Simulation summary

| Formula | Symmetry | System | Method | Result | observed |
|---|---|---|---|---|---|
| c-BN(1 1 0) surface | - | 9.0-Å-thick slab | DFT (PBEsol) | electron affinity 4.49 eV | BN (cubic, F-43m): electron affinity = -0.3 eV |
| tetragonal Zn5S4Te(1 0 0) surface | I-4m2 | 5.9-Å-thick slab | DFT-LDA | ionization potential (IP) 5.18 eV | - |
| monoclinic TiAl4 intermetallic | C2/m | (1 0 0) facet, 10.9-Å-thick slab | DFT-LDA | surface energy 1.59 J m-2 | - |
| rhombohedral indium scandium oxide (InScO3) | R3c | (11-20) facet, 10.8-Å-thick slab | DFT (PBEsol) | ionization potential (IP) 6.64 eV | - |